1. intermetallic La6Ru2Ag in No. 12: DFT-r2SCAN elastic stiffness constant C46 -1.2 GPa